yttrium scandate (YScO3) in Pmn2_1 by MACE-MPA-0+D3(BJ) (machine-learned potential) => volume 11.7 Å³ per atom
IrLiRbCl6 in P-31c by r²SCAN => computed bandgap energy 0.00 eV
FeCoAs in F-43m by r2SCAN+SOC (remark: doubtful) => computed bandgap energy 0.00 eV
AgCaAsS4 in I-4, I-4 order with 78% unlike pairs by LDA (remark: doubtful: it includes the strain energy of another functional's geometry) => energy difference ΔE with respect to the I-4 arrangement having 100% dissimilar-atom pairs -25.18 meV per atom
ZnCdTe2 in P-4m2, +3% uniaxial strain along [110] by bond-order (force field) => energy difference ΔE with respect to the unstrained lattice 3.522 meV per atom, uniaxial stress σ (positive in tension) 1.258 GPa
Sn3FeMn2 in Cmmm by r²SCAN (remark: doubtful) => volume 19.5 Å³ per atom
Ga3In5As5Sb3 in R3m, +1.2% biaxial strain in the (0001) plane by GGA-PBEsol => energy difference ΔE with respect to the unstrained lattice 2.505 meV per atom, direction-averaged in-plane stress σip (positive for tension) 1.210 GPa
C2H2Cl4 in P2_1/c by r2SCAN+D3(BJ) => a-axis length 6.364 Å, b 6.171 Å, c lattice constant 7.338 Å, density ρ 2.010 g/cm3, average nearest-neighbour interatomic distance 1.433 Å, conventional unit cell angle β 105.7 degrees
Ruddlesden-Popper ZrBa2O4, +4.5% shear strain between [001] and [100] by PBEsol+SOC => computed minimum direct energy gap 3.128 eV
NaSr2Fe2N3 in C2/c, -3% uniaxial strain along [100] by GGA-PBEsol (remark: doubtful: the gap is so narrow that the bands may be inverted) => orientationally averaged effective hole mass (harmonic average) 0.870 mₑ
TiSnSe2Te2 in P2/m by PBEsol+DMFT => computed bandgap energy 0.00 eV
Pd3IrFe4 in P4/mmm by GGA-PBEsol => total magnetic moment per atom 1.51 μB per atom
MoZr7 in P4/mmm by AM05 => volume 21.4 Å³ per atom
CoBaF6 in R-3m by r²SCAN => largest on-site spin moment 3.474 Bohr magnetons
MoSn3Se8, sheet by LDA (remark: not the ground state) => vacuum work function 5.54 eV
α-Ta2C in P-3m1, +3% biaxial strain in the (11-20) plane by r²SCAN => a-axis length 3.171 Å, c lattice constant 5.094 Å, density ρ 14.34 g/cm3, average nearest-neighbour interatomic distance 2.196 Å, minimum first-shell distance around Ta 2.196 Å, d_max from Ta to its first coordination shell 2.253 Å [measured: unstrained Ta2C (Mo2C type, pseudohexagonal, P-3m1): a = 3.104, c = 4.941 Å; unstrained Ta2C (P-3m1): density = 15 g/cm³]
Fe3NiO6 in Cmmm, -1.5% uniaxial strain along [001] by r²SCAN => d_max from Fe to its first coordination shell 1.938 Å, average Poisson strain 0.404 %
orthorhombic SnWO4, +1.2% shear strain between [010] and [001] by PBE0 (remark: doubtful: the differences between the cells may be largely numerical noise or rounding) => computed minimum direct energy gap 2.924 eV [measured: unstrained SnWO4 (β, P213): band gap = 2.7 eV (approximate)]
HfNbZr2Ti4As4 in Amm2 by GGA-PBEsol => volume 16.7 Å³ per atom
Zr2Pt6B in Fm-3m by SCAN (remark: doubtful: it includes the strain energy of another functional's geometry) => formation energy per atom -0.89 eV/atom
Al2Cr3HfC2 in P3m1 by r²SCAN => N(E) within ~0.2 eV of EF 0.578 states/eV per atom, Voigt–Reuss–Hill shear modulus 130.1 GPa, VRH-averaged elastic modulus E 314.5 GPa, elastic tensor component C11 347.3 GPa, elastic tensor component C12 83.74 GPa, elastic tensor component C13 110.1 GPa
RhTa in Cmmm by GGA-PBEsol => lowest q = 0 optical phonon frequency ν_opt (minus sign if imaginary) 53.26 cm⁻¹
BiZrEr in P4/nmm by r2SCAN+SOC => total magnetic moment per atom 0.90 μB per atom
SnRaLiNaSe4 in I-4, -0.8% biaxial strain in the (001) plane by r²SCAN => strong-absorption onset (α = 10 μm⁻¹) 2.962 eV, optical reflectance for 589 nm light 19.08 %, 589 nm refractive index 2.551, imaginary part of the refractive index at 589 nm 0.000, 193 nm refractive index 1.978, imaginary part of the refractive index at 193 nm 1.685
orthorhombic-I HfO2 in Pbca, +3% shear strain between [001] and [010] by M11 => computed bandgap energy 11.84 eV [measured: unstrained HfO2 (amorphous): band gap = 5.7 eV (electron energy loss spectroscopy)]
In4SeS in R-3m, at 4 GPa by r²SCAN => N(E) within ~0.4 eV of EF 0.330 states/eV per atom
Cu2RbCsF6 in I422, at 4 GPa by MS-B86bl => volume 15.2 Å³ per atom
Pt2RhMo5 in P3m1 by MACE-MPA-0 (machine-learned potential) => volume 15.5 Å³ per atom
GaScLa2O6 in C2/m, on the lattice of La2ScAlO6 by PBEsol0 => computed bandgap energy 6.27 eV
wurtzite zinc(II) selenide in P6_3mc, started as wurtzite by GW (G₀W₀@r2SCAN) => computed minimum direct energy gap 2.631 eV [measured: band gap = 2.8 eV (wurtzite, 0 K, direct)]
Pt7Fe2 in Fmmm by GGA-PBEsol (remark: without LO-TO splitting) => highest-frequency Γ mode without LO–TO splitting 233 cm⁻¹
SnTi2ZrS8 in P3m1 by rVV10 => formation energy per atom -1.24 eV/atom